## F on O's site in amorphous InGaZnO4 (cooled at 3 K/ps), at an O site originally bonded to Zn at 2.02 Å, In at 2.07 Å, Zn at 2.10 Å, In at 2.12 Å
HSE06 (relaxed in HSE06) results
remark: a learned potential made the glass; not checked against measurements; one site in one model
reaction energy E_r for occupying the vacant O site from ½F2 (charge state going from 0 to +1, electron chemical potential at the CBM, negative if downhill): -3.97 eV